Q: What does DFT-r2SCAN give for a vacancy of Hf next to interstitial H in HfZrO4 (space group Pc) (an ordered alloy) (remark: the host may rearrange around v_Hf–H_i(+1); v_Hf(0) can rearrange into a lower defect; the host may rearrange around v_Hf(0); v_Hf can rearrange into a lower defect)?
A: The binding energy of the complex for V$_{Hf}^{0}$ + H$_{i}^{+1}$ ⇌ (V$_{Hf}$-H$_{i}$)$^{+1}$ (positive = bound) is 1.26 eV.